DFT results

[HSE06-D3(BJ)//r2SCAN+rVV10] (111) facet of BaF2, reaction Ba* + 2 F* + Sn(acac)2(g) → Ba vacancy + BaF(acac)(g) + SnF(acac)(g) at a top Ba atom (originally bonded to 7 F), surface unit cell of 1.48 nm² (remark: r2SCAN+rVV10 missed its lab check on which materials etch): energy change of the overall reaction per etched atom = 5.33 eV
[ωB97M-V//r2SCAN+rVV10] fluorinated wurtzite ZnO(10-10), with 11.9 F per nm², reaction Zn* + 2 F* + 2 Hhfac(g) → Zn vacancy + Zn(hfac)2(g) + 2 HF(g) at a top Zn atom (originally bonded to 4 F and 1 O), 1.34 nm² cell (remark: r2SCAN+rVV10 missed its lab check on which materials etch; a structure isn't fully relaxed; the surface is metastable, as it has a lower form): energy change of the overall reaction per etched atom = 1.35 eV
[rev-vdW-DF2//r2SCAN+rVV10] (-111) crystal plane of beta-phase ZrF4, as a surface, reaction Zr* + 4 F* + 2 Hhfac(g) → Zr vacancy + ZrF2(hfac)2(g) + 2 HF(g) at a top Zr atom (originally bonded to 6 F), surface unit cell of 1.80 nm² (remark: r2SCAN+rVV10 missed its lab check on which materials etch): energy change of the overall reaction per etched atom = 1.81 eV
[rev-vdW-DF2//r2SCAN+rVV10] AlF3 (bulk) (space group R-3c), etch reaction AlF3(s) + 2 CO(g) → AlF3(CO)2(g) (remark: only r2SCAN+rVV10 has a lab check's verdict): energy change of the overall reaction per etched atom = 1.85 eV
[HSE06-D3(BJ)//r2SCAN+rVV10] fluorinated α-Al2O3(0001), with 15.3 F per nm², reaction Al* + 3 F* + SiBr4(g) → Al vacancy + AlF2Br(g) + SiFBr3(g) at a top Al atom (originally bonded to 3 O and 3 F), 1.37 nm² cell (remark: r2SCAN+rVV10 missed its lab check on which materials etch): energy change of the overall reaction per etched atom = 4.34 eV
[HSE06-D3(BJ)//r2SCAN+rVV10] (100) facet of LiF, reaction Li* + F* + H2(g) → Li vacancy + LiH(g) + HF(g) at a top Li atom (originally bonded to 5 F), surface unit cell of 1.18 nm² (remark: r2SCAN+rVV10 missed its lab check on which materials etch): energy change of the overall reaction per etched atom = 6.24 eV
[HSE06-D3(BJ)//r2SCAN+rVV10] (110) facet of NiF2, reaction Ni* + 2 F* + Hhfac(g) → Ni vacancy + NiF(hfac)(g) + HF(g) at a top Ni atom (originally bonded to 5 F), surface unit cell of 1.20 nm² (remark: r2SCAN+rVV10 missed its lab check on which materials etch): energy change of the overall reaction per etched atom = 4.37 eV
[ωB97M-V//r2SCAN+rVV10] bulk LaF3 (space group P-3c1), etch reaction LaF3(s) + 2 PMe3(g) → LaF3(PMe3)2(g) (remark: only r2SCAN+rVV10 has a lab check's verdict): energy change of the overall reaction per etched atom = 3.16 eV